First-principles data

r²SCAN predicts that an Ac2BiO2(310) slab (Cmce, #64) has an E_surf of 0.78 J/m².
r²SCAN gives the (110) surface of ReGaSi (P4/nmm) an E_surf of 2.15 J/m².
r²SCAN gives the (110) surface of Mg2Hf3O8 (P4332) an E_surf of 1.36 J/m².
r2SCAN+rVV10 gives a CsS6Sn4Tl3(100) slab (P-1, #2) an E_surf of 0.29 J/m².
r²SCAN predicts that a GeSnTe2(010) slab (Cm, #8) has an E_surf of 0.29 J/m².
r²SCAN gives the (011) surface of NiPtS2 (Pmmm) (no spin) an E_surf of 0.93 J/m².
GGA-PBEsol gives a MoRu2Ti(221) slab (Fm-3m, #225) an E_surf of 2.37 J/m².
r²SCAN gives a BiHMgSr(102) slab (P4/nmm, #129) an E_surf of 0.44 J/m².
r2SCAN+rVV10 predicts that a BrCl5Rb2(10-10) slab (R-3m, #166) has an E_surf of 0.22 J/m².
r²SCAN gives a GaIn3O6(21-31) slab (R-3, #148) (remark: may be polar) an E_surf of 1.25 J/m².
r²SCAN predicts that a B5ThY(011) slab (Pc, #7) has an E_surf of 1.83 J/m².
r²SCAN gives a GeMg6O8(100) slab (Fm-3m, #225) an E_surf of 1.06 J/m².
r²SCAN gives an As4BCuSi2(110) slab (I-4, #82) (remark: may be polar) an E_surf of 0.81 J/m².
r²SCAN predicts that a HfPtRuSb2Zr(110) slab (Pmm2, #25) (remark: may be polar) has an E_surf of 1.85 J/m².
r²SCAN predicts that a Cu2HgTe4Ti(100) slab (P-42m, #111) (remark: may be polar) has an E_surf of 0.46 J/m².
r²SCAN gives a CoF4Na2(111) slab (Pbam, #55) an E_surf of 0.53 J/m².